{"formula": "IrNi5Zn4", "sg": "P4/mmm", "case": "(110) surface, 7.4 Å film", "xc": "r²SCAN", "density of states within about 0.2 eV of the Fermi level [states/eV per atom]": 0.678}
{"formula": "Nb₂GaC (112̄0)", "sg": "R3̄m", "case": "4.7-Å-thick slab", "xc": "r²SCAN", "density of states within about 0.2 eV of the Fermi level [states/eV per atom]": 0.601}
{"formula": "Cd₃Hg₂ZnTe₆", "sg": "Pm", "case": "Teᵢ[0], simulation box of 24 atoms", "xc": "HSE", "remark": "doubtful: the cell, or its vacuum, may be too small for this result", "theoretical gap between filled and empty levels [eV]": 0.000}
{"formula": "Nb₂Mo₃S₇Se₃", "sg": "Cm", "case": "two-dimensional (2D) nanosheet, 2-layer", "xc": "optB88-vdW", "theoretical band gap [eV]": 0.00}
{"formula": "Y₅SiSe₄", "sg": "I4/m", "xc": "r2SCAN+SOC", "density of states within about 0.2 eV of the Fermi level [states/eV per atom]": 0.404}
{"formula": "In₄PAsSb₂", "sg": "P3m1", "xc": "MACE-MPA-0 (machine-learned potential)", "volume [Å³/atom]": 32.0}
{"formula": "zircon ScVO₄", "case": "Ga(V), 1-in-8 replacement", "xc": "LDA+U", "net spin moment of the cell [μB]": 2.002, "largest spin moment on one atom [μB]": 0.275}
{"formula": "Hf3MoC4", "sg": "P-1", "case": "B substituting for C (next to 5 Hf and 1 Mo), 1 in 16", "xc": "r²SCAN", "lattice constant a [Å]": 3.230, "lattice constant b [Å]": 5.590, "lattice constant c [Å]": 5.599, "mean distance from the doped site to its 6 nearest neighbours [Å]": 2.312, "change in volume per atom [%]": 0.622}